First-principles data

LC-ωPBE-D3(BJ)/SMD//B3LYP-D4 gives the oxidation of the Ge–Si bond in the SiGe cluster model Ge(OH)2F-SiH3 by H2O2 in aqueous solution (3 more waters included explicitly, 1 mol dm⁻³ etchant, oxidation proceeds stepwise) (remark: this method missed its lab check; no saddle was found, so a constrained structure stands in for it) a Gibbs free energy of the first transition state (Si-O bond formation) relative to the separated reactants at 25 °C of 34.1 kJ/mol.